| Crystal | Symmetry | Case | Theory | Remark | Result | lab value |
|---|---|---|---|---|---|---|
| tetragonal Cu6NbWTe8 | P-4m2 | neutral antisite Cu on the Te sublattice (next to 3 Cu and 1 W), supercell size: 32 atoms, reference: pure elements | SevenNet-0 (machine-learned potential) | - | formation enthalpy 2.70 eV | - |
| monoclinic Zr10AlSn5 | C2 | middle dopant–dopant configuration | PBEsol | - | density of electronic states g(E) within roughly 0.4 eV on either side of the Fermi level 0.628 states/eV per atom; E(pair) − E(isolated defects) 0.035 eV | - |
| hexagonal BaAgBi | P63/mmc | (11-20) slab, 4.9 Å thin film | HSEsol | - | VBM depth below vacuum 3.96 eV | - |
| cubic CaAgZn4 | F-43m | Sr substitutional on Ca, 1-in-4 replacement | HSE06 | - | density of electronic states g(E) within roughly 0.4 eV on either side of the Fermi level 0.348 states/eV per atom | - |
| tetragonal NbSiSb | P4/nmm | - | vdW-DF-C09 | - | density of electronic states g(E) within roughly 0.2 eV on either side of the Fermi level 0.183 states/eV per atom | - |
| monoclinic HfVS2Se2 | Pm | sheet, 1-layer slab | HSE06+D3(BJ) | doubtful: the cells may be in different spin or electronic states, so their differences needn't come from the stated change | net spin moment 0.19 μB per atom | - |
| hexagonal Zr3GaC2 | P63/mmc | - | LDA | - | density of electronic states g(E) within roughly 0.4 eV on either side of the Fermi level 0.303 states/eV per atom | - |
| W2TlInO2Br8 | P-1 | - | BEEF-vdW | - | density of electronic states g(E) within roughly 0.4 eV on either side of the Fermi level 0.562 states/eV per atom | - |
| HfNi8 | I4/mmm | (110) surface, 10.7 Å film | r2SCAN | doubtful: it includes the strain energy of another functional's geometry | E_surf 2.45 J/m^2 | - |
| delafossite AgInO2 | - | Ti substitutional on In, 1-in-7 replacement | r2SCAN+SOC | - | calculated widest band gap in the vicinity of the Fermi level 0.960 eV; calculated occupied-unoccupied gap 0.000 eV | undoped AgInO2 (R-3m): band gap = 2.0 eV |
| monoclinic Sn4SeS3Te4 | Cm | - | r2SCAN+rVV10 | - | mass per unit volume 5.621 g/cm3; mean distance to the closest neighbouring atom 2.728 Å; cell parameter a 12.52 Å; b-axis lattice constant 8.071 Å; unit-cell parameter c 8.214 Å; interaxial angle β in the conventional cell 124.3 degrees | - |
| Mg6CoSn2 | P-62m | Cu substituting for Mg (13-fold site), 1 in 18 | PBEsol | - | substitutional energy 0.71 eV | - |
| trigonal NaAg2TlSe2 | P-3m1 | (11-20) slab, 4.5 Å thin film | MS1 | - | calculated direct band gap 1.410 eV | - |
| BaZnGa | Pnma | (010) surface, 9.7 Å film | vdW-DF2 | doubtful: it includes the strain energy of another functional's geometry | E_surf 0.31 J/m^2 | - |
| NbSn2S6 | - | neutral S-site vacancy (next to 1 Nb and 2 Sn) in a sheet, 27 atoms per supercell | HSE06 | doubtful | WF 5.52 eV | - |
| orthorhombic In2AlSb3 | Pmmn | neutral interstitial F atom, 24 atoms per supercell | TM | - | density of electronic states g(E) within roughly 0.4 eV on either side of the Fermi level 0.351 states/eV per atom | - |
| K2CdSnS4 | I-42m | (001) surface, 16.8 Å film | optB88-vdW | doubtful: it includes the strain energy of another functional's geometry | E_surf 0.89 J/m^2 | - |
| Co2FeGe | Pm-3m | - | MS-PBEl | - | density of electronic states g(E) within roughly 0.4 eV on either side of the Fermi level 0.397 states/eV per atom; highest spin moment of any atom 3.111 Bohr magnetons | - |
| trigonal SnGe5 | P3m1 | neutral antisite Sn on the Ge sublattice (site 5 of 10), 48-atom host supercell, Sn-rich regime | HSE06 | doubtful: it includes the strain energy of another functional's geometry | formation enthalpy 0.22 eV | - |
| tetragonal CsK2OCl | P4/mbm | - | optB88-vdW | - | bulk modulus B0 23 GPa | - |
| CuAg3Ge2S6 | P1 | - | BEEF-vdW | doubtful: it includes the strain energy of another functional's geometry | enthalpy of formation -0.28 eV atom⁻¹ | - |
| AuCu8 | - | (101) film, t_film ≈ 10 Å, surface ∥ parent {311}_cubic | HSE06 | - | WF 4.27 eV | - |
| cubic GaAlGe | F-43m | (110) slab, 6.6 Å thin film | PBEsol | - | E_surf 0.74 J/m^2 | - |
| Ca3N2 | C2/m | (001) surface, 15.1 Å film | r2SCAN | - | E_surf 1.65 J/m^2 | - |
| rhombohedral In4P3Sb | R3m | - | PET-OMat-S (machine-learned potential) | - | atomic volume 28.8 A^3/atom | - |
| hexagonal Zr4RuAlC2 | P-6m2 | - | PET-OMat-S (machine-learned potential) | - | enthalpy of formation -0.59 eV atom⁻¹ | - |
| monoclinic Ba2Ta2O7 | C2/m | - | MACE-MPA-0 (machine-learned potential) | - | atomic volume 21.1 A^3/atom | - |
| tetragonal Zr3Co2Cu | P4/mmm | - | MACE-MPA-0 (machine-learned potential) | - | lowest q = 0 optical phonon frequency ν_opt (minus sign if imaginary) 46.35 cm⁻¹ | - |
| SiSTe | P21/c | - | MS0 | - | photon energy at which the absorption coefficient reaches 10 μm⁻¹ 2.894 eV; reflectance at 589 nm 20.99 %; index of refraction at 589 nm 2.691; k at 589 nm 0.000; index of refraction at 193 nm 2.275; k at 193 nm 1.665 | - |
| D022 TaAl3 | - | Mn substitutional on Ta, 1-in-9 replacement | r2SCAN | - | cell parameter a 3.835 Å; unit-cell parameter c 8.460 Å; average distance from the dopant site to its 12 nearest neighbors 2.779 Å; relative variation of the volume per atom -0.581 % | - |
| Ta2WMo | P4mm | (110) surface, 4.5 Å film | PET-OMAD-S (machine-learned potential) | - | E_surf 2.91 J/m^2 | - |
| orthorhombic Y2IrNiAl | Imm2 | - | PBEsol | - | density of electronic states g(E) within roughly 0.4 eV on either side of the Fermi level 0.741 states/eV per atom; GH 40.90 GPa; aggregate Young's modulus Y (VRH) 109.8 GPa; Hill-averaged Poisson ratio 0.342 | - |